ZnGa2GeO6 (R3)
functional: SevenNet-l3i5+D3(BJ) (machine-learned potential)
enthalpy of formation: -1.76 eV atom⁻¹

rhombohedral Ge1 Ni1 O3 (No. 155), R32 order with 88% unlike pairs
functional: N12
remark: not the ground state; doubtful: it includes the strain energy of another functional's geometry
enthalpy of formation: -1.22 eV atom⁻¹

Ti2FeRuCo2Al2 (P-4m2)
functional: SevenNet-l3i5 (machine-learned potential)
enthalpy of formation: -0.68 eV atom⁻¹

orthorhombic Hg1 In4 Pd1 (No. 74)
functional: DFT-PBEsol
enthalpy of formation: -0.21 eV atom⁻¹

monoclinic O1 Si2 Ti3 (No. 12)
functional: DFT-PBEsol
enthalpy of formation: -1.09 eV atom⁻¹

cubic As1 Au3 Se4 (No. 215)
functional: hybrid DFT (HSE06)
enthalpy of formation: 0.08 eV atom⁻¹

trigonal C1 N1 Si2 Ti4 (No. 164)
functional: RPA@r2SCAN
enthalpy of formation: -1.00 eV atom⁻¹

trigonal Hf2 S5 Se3 Ta2 (No. 156)
functional: rev-vdW-DF2
enthalpy of formation: -1.27 eV atom⁻¹

orthorhombic Ni1 O6 Sb2 (No. 65)
functional: DFT (LDA)
remark: doubtful: it includes the strain energy of another functional's geometry
enthalpy of formation: -1.39 eV atom⁻¹

BaRhAsO6 (P-31c)
functional: MS0
remark: doubtful: it includes the strain energy of another functional's geometry
enthalpy of formation: -1.66 eV atom⁻¹

SnPtTe4 (C2/m)
functional: hybrid DFT (HSE06)
remark: doubtful: it includes the strain energy of another functional's geometry
enthalpy of formation: -0.33 eV atom⁻¹

Nb4Ga4BiSb3 (I4mm)
functional: DFT-PBEsol
enthalpy of formation: -0.26 eV atom⁻¹

rhombohedral Au6 Cd1 (No. 148)
functional: hybrid DFT (HSE06)
enthalpy of formation: -0.04 eV atom⁻¹

Mg6CdAl (P4/mmm)
functional: LAK
enthalpy of formation: 0.00 eV atom⁻¹

SnPt2S3Se3 (P3m1)
functional: HSE06+D3(BJ)
remark: doubtful: it includes the strain energy of another functional's geometry
enthalpy of formation: -0.44 eV atom⁻¹

tetragonal Cd1 Pb4 Te5 (No. 139)
functional: PET-OMAD-S (machine-learned potential)
enthalpy of formation: -0.34 eV atom⁻¹